Computed values

Compound	Symmetry	Functional	Theoretical band gap [eV]
Ag₄Hg₄V₃O₁₆P	C2, #5	HSE06 hybrid DFT	2.85
BaHfSe3	Pnma	HSE06 hybrid DFT	1.60
W₃AlScO₁₂	P2₁3, #198	HSE06 hybrid DFT	5.86
La2WO6	P212121	HSE06 hybrid DFT	4.76
CuY₃SiS₇	P6₃, #173	HSE06 hybrid DFT	2.75
Ti₃O₃N₂	Amm2, #38	HSE06 hybrid DFT	2.86
RbHf3N4	P63mc	DFT (PBEsol)	0.00
Zn5S3F4	C2221	DD-r²SCANH with spin-orbit coupling	4.42